According to rev-vdW-DF2, the decomposition of chemisorbed or physisorbed SiH2Cl2 to surface-bound SiHCl2 and H on Ni/Si-terminated NiSi(111) has a Si-H distance in the transition state (breaking bond) of 1.56 Å, a magnitude of the transition state's imaginary frequency (rigid slab) of 38 cm-1, a net Bader charge on the adsorbate in the transition state of -0.05 e and a zero-point correction to the forward barrier of -0.02 eV.

At the r2SCAN meta-GGA level, an O atom (bonded to 1 In and 3 Zn; 3.41 Å from the defect) at interstitial H (charge -1; as H on metal; nearest metals Zn at 1.7 Å, In at 1.8 Å, In at 2.7 Å, Zn at 3.3 Å and In at 3.4 Å) in amorphous In-Ga-Zn-O (In:Ga:Zn = 1:3:6) (remark: such values missed their lab check; a learned potential made the glass; usually not the lowest form at this charge) shows a quadrupole coupling C_Q of ¹⁷O of -1.95 MHz and a field-gradient asymmetry η of 0.39.

According to rev-vdW-DF2//r²SCAN+rVV10, clean monoclinic ZrO2(-111) substrate after SiHCl3 adsorption (coverage 0.75 per nm², reacted: split into SiHCl2 (on O and Zr) and Cl (on Zr), 1 Si-Cl bond opened) (remark: not checked against measurements; other products may be lower) has a reactive adsorption energy from the gas (negative if exothermic) of -2.49 eV.

At the ωB97M-V//ωB97X-D3(BJ) level, the reactant complex of the gas-phase reaction MoO2Br2 + cyclo[NHSiH2NHSiH2] → MoO(cyclo[NSiH2NHSiH2])(OH)Br2 (singlet; second reactant: a molecular model of a silazane ring of two Si; surface modeled: silicon nitride) (remark: not checked against measurements; a structure keeps a stray imaginary mode) shows an enthalpy at 298 K relative to the separated reactants of -56.1 kJ/mol.

According to HSE06 on r²SCAN geometries, an O atom (bonded to 2 Ga and 1 Zn; 3.71 Å from the defect) at interstitial H (charge -1; as H on metal; nearest metals Zn at 1.6 Å, Zn at 1.8 Å, Ga at 2.8 Å, Ga at 3.0 Å and In at 3.1 Å) in amorphous InGaZnO4 (cooled at 3 K/ps) (remark: such values missed their lab check; a learned potential made the glass; usually not the lowest form at this charge) has a quadrupole coupling C_Q of ¹⁷O of 4.93 MHz.

At the transition-state theory with Eckart tunneling on PW6B95-D3(BJ)//ωB97X-D3(BJ) level, the gas-phase ligand exchange Mo(CH2CHCH2)Cp(CO)2 + AlH3 → MoHCp(CO)2 + AlH2(CH2CHCH2) (remark: not checked against measurements; one step's saddle wasn't found in DFT; the pair may be trapped as a complex) shows a log10 of the rate constant in cm³ molecule⁻¹ s⁻¹ (100 °C, high-pressure limit) of -23.5, a log10 of the rate constant in cm³ molecule⁻¹ s⁻¹ (200 °C, high-pressure limit) of -20.0, a log10 of the rate constant in cm³ molecule⁻¹ s⁻¹ (300 °C, high-pressure limit) of -18.4 and a log10 of the rate constant in cm³ molecule⁻¹ s⁻¹ (400 °C, high-pressure limit) of -17.5.

According to rev-vdW-DF2, CO2 on the mixed cobalt/silicon-terminated CoSi2 (110) surface has a shortest bond from adsorbate O to surface Si of 1.84 Å, a shortest bond from adsorbate C to surface Co of 1.86 Å, a shortest bond from adsorbate C to surface Si of 2.29 Å and a O-C bond length within the adsorbate of 1.32 Å.

At the LAK on r²SCAN geometries level, a Ga atom (bonded to 4 O; 3.35 Å from the defect) at an O vacancy holding two H (charge 0; as two H on metals; the missing O was bonded to 2 In and 2 Zn; nearest metals Zn at 1.8 Å, In at 2.2 Å, In at 2.4 Å, Zn at 3.0 Å and Ga at 3.4 Å) in amorphous In-Ga-Zn-O (In:Ga:Zn = 1:1:2) (remark: such values missed their lab check; a learned potential made the glass) shows a quadrupole coupling C_Q of ⁷¹Ga of 16.1 MHz.

According to r²SCAN+rVV10, perovskite-type BaTiO3 (epitaxial (001) film, 0% in-plane biaxial strain, R3m symmetry, axes a_pc ≤ b_pc) (remark: not checked against measurements; the cell is polar, so this may be a frozen ferroelectric's response) has an ionic polarization from formal charges of 23.3 μC/cm².

According to r²SCAN-D4//ωB97X-D3(BJ), the gas-phase reaction Hf(CH3O)(MeCp)2(CH3) + C6H5OH → Hf(OC6H5)(MeCp)2(CH3) + CH3OH (second reactant: a molecular model of a phenolic hydroxyl; surface modeled: an oxidised carbon mask, or a resist) (remark: not checked against measurements) has an activation enthalpy at 298 K (from separated reactants, singlet path) of -9.7 kJ/mol.

At the r2SCAN meta-GGA level, Sc on Cu's site at the intrinsic stacking fault on (111) in Cu (space group Fm-3m) (remark: this method missed its lab check) shows a change in the fault energy per 1% of sites (estimated for a dilute random solution) of -3.8 mJ/m².

At the HSE06 at r²SCAN's lattice level, the C_{Si}-Al_{Si} associate in 4H-silicon carbide (4H polytype, charge -1, C1 symmetry, local vibrational mode: the 2nd highest of 3, in a phonon gap) (remark: its lab check passed, but had no case like this) shows a harmonic wavenumber of 717 cm-1.

At the HSE06 hybrid DFT level, Fe_Mo in free-standing monolayer 2H-MoSe2 (remark: the defect holds the carrier little better than the perfect sheet does; such values missed their lab check) shows a transition level above valence band (-1/-2) of 2.28 eV, a transition level below conduction band (-1/-2) of -0.30 eV and a transition level relative to the vacuum level (-1/-2) of -3.45 eV.

According to r2SCAN meta-GGA, an O vacancy in amorphous Ga-Zn oxide (Ga:Zn = 2:1) (mean over O sites bonded to 2 Ga) (remark: a learned potential made the glass; not checked against measurements) has an energy relative to the average O site (charge +2) of 0.20 eV.

According to rev-vdW-DF2 on r²SCAN+rVV10 geometries, one Y atom on suspended single-layer 1H-MoTe2 with two vertically aligned Te vacancies, one per face (remark: the same calculation in r2SCAN+rVV10 missed its lab check) has a binding energy (at its deepest site, against the free atom, positive if bound) of 4.80 eV, an energy relative to the free atom (at the transition state for passing through) of -3.89 eV, an energy relative to an adatom on the pristine sheet (at its deepest site) of -2.92 eV and an energy relative to an adatom on the pristine sheet (at the transition state for passing through) of -2.01 eV.

According to r²SCAN + Boltzmann transport with a constant relaxation time, cubic Lu4Ru7Ge6 (space group Im-3m) (DFT-r2SCAN optimised crystal structure) (remark: this method missed its lab check on Hall coefficients for a constant mean free path; the mean Hall coefficient's sign depends on the scattering that is assumed) has an ordinary weak-field Hall coefficient at 295 K (negative if electron-like) of -7.05 ×10⁻¹⁰ m³/C.

According to r2SCAN meta-GGA, fluorine incorporated in place of oxygen in an amorphous oxide of In, Ga and Zn in the atomic ratio 1:2:1 (E_F = E_C, relative to ½F2 and ½O2, O site with neighbors Ga (1.84 Å), Ga (1.93 Å), In (2.10 Å) and Zn (2.30 Å) in the pristine host) (remark: a learned potential made the glass; not checked against measurements; one site in one model) has a formation energy (charge +1) of -0.69 eV.

At the r2SCAN meta-GGA level, Ga on W's site in amorphous W2N (mean over sites) (remark: a learned potential made the glass) shows a Bader charge of Ga of -0.08 e, a Bader volume of Ga of 13.7 Å³, a magnetic moment of Ga of 0.0 μB and a distance from Ga to its nearest atom of 2.45 Å.

According to ωB97X-D3(BJ), gaseous GaCl3(PMe3)⁺ (doublet, cation of: trichloro(trimethylphosphine)gallium) has a Hirshfeld charge on the Ga atom of 0.47 e, a Hirshfeld charge on each Cl atom of -0.13 e, a Hirshfeld charge on the trimethylphosphine ligand of 0.92 e, a Hirshfeld spin population on the Ga atom of 0.06, a Hirshfeld spin population on each Cl atom of 0.06 and a Hirshfeld spin population on the trimethylphosphine ligand of 0.77.

At the optB88-vdW on rev-vdW-DF2 geometries level, an ordered monolayer of the carboxylic acid C13H26O2 (R-COOH → RCOO* + ½ H2, R = dodecyl) on pristine Mo(110) (remark: not checked against measurements; a small difference, which magnifies errors; at one density or more, a carboxylate has bent over, and binds through its carbon too) shows a reaction energy per added molecule (on going from 3.58 to 4.09 per nm², negative if favourable) of -3.3 eV and a reaction energy per added molecule (on going from 4.09 to 4.77 per nm², negative if favourable) of -3.7 eV.

According to DFT (PBEsol), polar orthorhombic (Pca21) HfO2 with Ce on 9.38% of the cation sites (no applied stress, Hf29Ce3O64 quasirandom supercell (one configuration), homogeneous reversal via polar-spacer layer interchange) (remark: the same calculation in r2SCAN+rVV10 missed its lab check; another path to the same state is lower; real films switch at far lower fields) has an intrinsic coercive field from the path's steepest slope (forward) of 14.9 MV/cm and an intrinsic coercive field from the path's steepest slope (backward) of 14.8 MV/cm.

According to r2SCAN meta-GGA, a Ru_{Ti} center in tetragonal titanium trialuminide (Al3Ti) (space group I4/mmm) (Al3Ti-type structure) has a relaxation volume (256-site supercell) of -7.4 Å³, a distance from the defect atom to the nearest Al atom of 2.66 Å and a Bader charge of the Ru defect atom of -2.61 e.

According to TASK on r²SCAN+rVV10 geometries, a shorted capacitor of polar (Pca21) Hf0.5Zr0.5O2 (001) between Mo(110) electrodes (8 cation planes thick, ordered alloy, bcc Mo strained to fit the film, abrupt single-domain model, polarization counted from cubic fluorite, with W in place of all the outermost cations and 1 O added for each outermost cation at its top interface, polarized away from the top interface) (remark: not checked against measurements; the film became distorted at an interface) has an out-of-plane electric field in the film (negative if it opposes the polarization) of -5.0 MV/cm.

At the r²SCAN-D4//ωB97X-D3(BJ) level, the splitting of a free TiF4(CO) molecule into neutral TiF3(CO) and F fragments (remark: not checked against measurements) shows a bond dissociation energy at 0 K of 5.65 eV.

According to DFT (PBEsol), a single Mo adatom on Cu(1 ML, pseudomorphic)/Ir(111) (remark: not checked against measurements; the adatom is metastable, as it's lower once it enters or rearranges the surface; it may sink or react before it hops; it's partly embedded in the top layer; the added element's arrangement is assumed) has a hopping diffusion barrier in the easiest direction of 1.391 eV and a barrier for exchange with a surface atom of 0.205 eV.

According to RPBE//rev-vdW-DF2, the dissociation of adsorbed CH3NH into adsorbed CH3 and NH on the Al-terminated RuAl(100) surface has an activation barrier from the adsorbed reactant of 2.32 eV.

According to rev-vdW-DF2, the decomposition of chemisorbed or physisorbed SiHF to surface-bound SiF and H on Si/Ti-terminated Ti5Si3(0001) (remark: not checked against measurements; the program warned about an electronic state) has a reaction energy (each species adsorbed separately) of -0.60 eV.

At the PBE0-D3(BJ)//ωB97X-D3(BJ) level, gaseous CrS (name: chromium monosulfide) (remark: not checked against measurements) shows a vertical ionization energy of 7.71 eV, an adiabatic ionization energy of 7.71 eV, a vertical electron affinity of 1.66 eV, an adiabatic electron affinity of 1.66 eV and an anion vertical detachment energy of 1.67 eV.

At the PBEsol + Boltzmann transport with a constant mean free path level, CsCl-type YTl (DFT-r2SCAN optimised crystal structure) (remark: not checked against measurements) shows a transverse orbital magnetoresistance Δρ/ρ (averaged over three axes, with field times mean free path at 100 T nm) of 0.77 %, a transverse orbital magnetoresistance Δρ/ρ (averaged over three axes, with field times mean free path at 1000 T nm) of 43 %, a longitudinal orbital magnetoresistance Δρ/ρ (averaged over three axes, with field times mean free path at 100 T nm) of 0.40 % and a longitudinal orbital magnetoresistance Δρ/ρ (averaged over three axes, with field times mean free path at 1000 T nm) of 18 %.

According to HSE06 hybrid DFT, the H_{i}-F_{O} associate in monoclinic hafnium oxide (space group P21/c) (charge +1, spin 1/2, on the O site with 3 Hf at a mean 2.08 Å, about C1 symmetry, nucleus: Hf with 7 O at 2.10 to 2.23 Å and 1 H at 2.34 Å, with the most spin) (remark: hardly checked against measurements for such a metal; this charge is never the stable one; the orbital term is left out, and may be large; the isotropic part lacks core polarization) has an isotropic ¹⁷⁷Hf hyperfine coupling a of -11.0 MHz and an axial ¹⁷⁷Hf hyperfine coupling b (A∥ = a + 2b) of 7.39 MHz.

According to HSE06+D3(BJ)//r²SCAN+rVV10, Ag 2-atom cluster on α-cristobalite SiO2(101) with 4.9 F per square nanometre (lowest-energy structure found, unreacted with the surface) (remark: the same calculation in r2SCAN+rVV10 missed its lab check) has a binding energy per atom against isolated adatoms (positive if bound) of 0.75 eV, an energy to detach one atom as an isolated adatom of 1.50 eV and a binding energy per atom against free atoms (positive if bound) of 1.00 eV.

According to scalar-relativistic r²SCAN, an isolated pair of neutral Zn and W atoms (lowest electronic state found, classical scattering by the repulsive part of the potential, W striking Zn at rest, by laboratory energy) (remark: not checked against measurements) has a nuclear stopping cross section (at 381 eV) of 647 eV Å², a nuclear stopping cross section (at 1144 eV) of 1240 eV Å², a nuclear stopping cross section (at 3812 eV) of 2370 eV Å² and a nuclear stopping cross section (at 11436 eV) of 4030 eV Å².